LiCr3O6 in P2; r2SCAN; magnetic moment: 0.70 μB per atom